Calculated properties

Co1 Hf1 N3 Y1 (Pnma) was studied in r²SCAN, where its ΔEf equals -1.23 eV atom⁻¹.

Within r²SCAN, a (101̄1)-oriented surface of H9 Ni2 Sr3 (P3̄m1) is found to have a specific surface energy of 0.61 J m⁻².